Calculated properties

According to LAK on r2SCAN geometries, an H atom (neighbours Ga at 1.59 Å (which has 3 O), Ga at 2.02 Å (4 O); nearest O at 2.35 and 2.50 Å) at an O vacancy holding two H (charge +2; as one H on metal and a hydroxyl; the missing O was bonded to 3 Ga; nearest metals Ga at 1.8 Å, Ga at 2.1 Å, Ga at 2.1 Å, Ga at 3.1 Å and Ga at 3.6 Å) in amorphous In-Ga oxide (In:Ga = 1:5) (remark: such values missed their lab check, which had only other elements; a learned potential made the glass) has a ²H C_Q of 0.077 MHz and a quadrupolar asymmetry parameter ηQ of 0.33. According to HSE06 on r2SCAN geometries, an H atom (of a hydroxyl; nearest O at 0.981 and 1.77 Å; its O has Ga at 1.88 Å (which has 4 O), Zn at 1.94 Å (4 O)) at interstitial H (charge +1; as a hydroxyl; nearest metals Zn at 2.3 Å, Zn at 2.3 Å, Ga at 2.4 Å, Zn at 2.5 Å and Ga at 3.0 Å) in Ga-Zn-O in the amorphous phase (Ga:Zn at. ratio 1:1) (remark: such values missed their lab check, which had only other elements; a learned potential made the glass) has a ²H C_Q of 0.236 MHz and a quadrupolar asymmetry parameter ηQ of 0.07. At the r²SCAN level, an H atom (neighbours In at 1.77 Å (which has 4 O); nearest O at 2.40 and 2.43 Å; H at 2.25 Å) at an O vacancy holding two H (charge 0; as two H on metals; the missing O was bonded to 1 In, 1 Ga and 1 Zn; nearest metals Ga at 1.7 Å, Zn at 2.1 Å, In at 2.3 Å, Ga at 3.3 Å and Ga at 3.7 Å) in amorphous multicomponent oxide with In, Ga and Zn cations in a mole ratio of 1:4:1 (remark: such values missed their lab check, which had only other elements; a learned potential made the glass) shows a ²H C_Q of 0.052 MHz and a quadrupolar asymmetry parameter ηQ of 0.19. According to LAK on r2SCAN geometries, an H atom (neighbours Ga at 1.56 Å (which has 3 O); nearest O at 2.60 and 2.62 Å) at an O vacancy holding one H (charge -1; as H on metal; the missing O was bonded to 3 Ga; nearest metals Ga at 1.2 Å, Ga at 1.8 Å, Ga at 2.8 Å, Ga at 2.9 Å and Zn at 3.5 Å) in Ga-Zn-O in the amorphous phase (Ga:Zn at. ratio 2:1) (remark: such values missed their lab check, which had only other elements; a learned potential made the glass; metals trap two of the electrons) has a ²H C_Q of 0.082 MHz and a quadrupolar asymmetry parameter ηQ of 0.04. At the r²SCAN level, an H atom (of a hydroxyl; nearest O at 0.969 and 2.60 Å; its O has Zn at 2.06 Å (which has 4 O), Zn at 2.18 Å (4 O), In at 2.35 Å (6 O)) at an O vacancy holding two H (charge +2; as one H on metal and a hydroxyl; the missing O was bonded to 3 In and 1 Zn; nearest metals In at 2.1 Å, In at 2.3 Å, Zn at 2.3 Å, In at 2.6 Å and Ga at 3.3 Å) in amorphous In-Ga-Zn oxide (In:Ga:Zn = 4:1:1) (remark: such values missed their lab check, which had only other elements; a learned potential made the glass) shows a ²H C_Q of 0.300 MHz and a quadrupolar asymmetry parameter ηQ of 0.02. At the LAK on r2SCAN geometries level, an H atom (of a hydroxyl; nearest O at 1.018 and 1.54 Å; its O has Ga at 1.89 Å (which has 4 O), Zn at 2.03 Å (4 O), Zn at 2.13 Å (5 O)) at interstitial H (charge +1; as a hydroxyl; nearest metals Ga at 2.2 Å, Zn at 2.4 Å, Zn at 2.4 Å, Zn at 2.5 Å and In at 2.7 Å) in InGaZnO₄ quenched into the amorphous state at 3 K ps⁻¹ (remark: such values missed their lab check, which had only other elements; a learned potential made the glass) shows a ²H C_Q of 0.144 MHz and a quadrupolar asymmetry parameter ηQ of 0.12. At the HSE06 on r2SCAN geometries level, an H atom (of a hydroxyl; nearest O at 0.980 and 1.90 Å; its O has In at 2.20 Å (which has 6 O), In at 2.24 Å (5 O), In at 2.26 Å (5 O)) at interstitial H (charge +1; as a hydroxyl; nearest metals Zn at 2.5 Å, Ga at 2.6 Å, In at 2.6 Å, In at 2.7 Å and In at 2.7 Å) in amorphous multicomponent oxide with In, Ga and Zn cations in a mole ratio of 2:3:1 (remark: such values missed their lab check, which had only other elements; a learned potential made the glass) shows a ²H C_Q of 0.251 MHz and a quadrupolar asymmetry parameter ηQ of 0.06. At the r²SCAN level, an H atom (of a hydroxyl; nearest O at 1.000 and 1.74 Å; its O has Zn at 1.92 Å (which has 4 O), Zn at 2.04 Å (4 O), In at 2.35 Å (6 O)) at interstitial H (charge -1; as a hydroxyl; nearest metals Zn at 2.3 Å, Zn at 2.4 Å, In at 2.8 Å, Zn at 3.0 Å and In at 3.0 Å) in In-Zn-O in the amorphous phase (In:Zn at. ratio 1:2) (remark: such values missed their lab check, which had only other elements; a learned potential made the glass; it may ionize in a larger cell; metals trap two of the electrons, and in HSE06 such forms are almost never as stable as charge +1) shows a ²H C_Q of 0.196 MHz and a quadrupolar asymmetry parameter ηQ of 0.06. According to HSE06 on r2SCAN geometries, an H atom (neighbours Zn at 1.68 Å (which has 3 O), Zn at 1.81 Å (3 O); nearest O at 2.58 and 2.72 Å) at interstitial H (charge -1; as H on metal; nearest metals Zn at 1.7 Å, Zn at 1.8 Å, Zn at 2.8 Å, Zn at 3.0 Å and In at 3.0 Å) in amorphous multicomponent oxide with In, Ga and Zn cations in a mole ratio of 1:1:2 (remark: such values missed their lab check, which had only other elements; a learned potential made the glass; usually not the lowest form at this charge) has a ²H C_Q of -0.037 MHz and a quadrupolar asymmetry parameter ηQ of 0.88. At the LAK on r2SCAN geometries level, an H atom (of a hydroxyl; nearest O at 0.981 and 2.02 Å; its O has Ga at 1.94 Å (which has 3 O), Zn at 2.10 Å (4 O), Zn at 2.12 Å (4 O)) at interstitial H (charge -1; as a hydroxyl; nearest metals Zn at 2.4 Å, Zn at 2.5 Å, Ga at 2.6 Å, Zn at 2.7 Å and Ga at 3.2 Å) in Ga-Zn-O in the amorphous phase (Ga:Zn at. ratio 1:2) (remark: such values missed their lab check, which had only other elements; a learned potential made the glass; the structure isn't a minimum in HSE06; metals trap two of the electrons, and in HSE06 such forms are almost never as stable as charge +1; includes a lasting rearrangement of the glass) shows a ²H C_Q of 0.249 MHz and a quadrupolar asymmetry parameter ηQ of 0.02. According to HSE06 on r2SCAN geometries, an H atom (neighbours Ga at 1.59 Å (which has 3 O), Ga at 2.03 Å (4 O); nearest O at 2.39 and 2.66 Å) at an O vacancy holding one H (charge +1; as H on metal; the missing O was bonded to 3 Ga; nearest metals Ga at 1.9 Å, Ga at 1.9 Å, Ga at 2.6 Å, In at 3.2 Å and Ga at 3.3 Å) in In-Ga-O in the amorphous phase (In:Ga at. ratio 1:2) (remark: such values missed their lab check, which had only other elements; a learned potential made the glass) has a ²H C_Q of 0.083 MHz and a quadrupolar asymmetry parameter ηQ of 0.12. At the LAK on r2SCAN geometries level, an H atom (neighbours Zn at 1.61 Å (which has 3 O), Zn at 1.73 Å (3 O); nearest O at 2.54 and 2.71 Å) at an O vacancy holding one H (charge +1; as H on metal; the missing O was bonded to 1 In and 3 Zn; nearest metals Zn at 2.1 Å, Zn at 2.2 Å, Zn at 2.4 Å, In at 2.4 Å and Zn at 3.1 Å) in In-Zn-O in the amorphous phase (In:Zn at. ratio 1:5) (remark: such values missed their lab check, which had only other elements; a learned potential made the glass) shows a ²H C_Q of 0.063 MHz and a quadrupolar asymmetry parameter ηQ of 0.52.